Formula  Space group  Case  Functional  Energy relative to the unstrained cell [meV/atom]  Mean in-plane stress, positive in tension [GPa]
ordered SnS₁.₅Se₀.₅  P3m1, #156  (0001)-plane biaxial strain: +1%  PET-MAD-S 1.6+D3(BJ) (machine-learned potential)  2.134  1.458